First-principles data

compound  symmetry  theory  result
MgAgSb  I-4c2  r2SCAN shifted to the HSE06 gap  index of refraction at 589 nm for light polarized perpendicular to the c-axis 4.92; refractive index along the c axis at 589 nm 4.72
Na2CoU2(C2O4)6·4H2O  P-1  r2SCAN+U  stiffness matrix element C45 -4.9 GPa; stiffness matrix element C46 -1.4 GPa; stiffness matrix element C56 0.1 GPa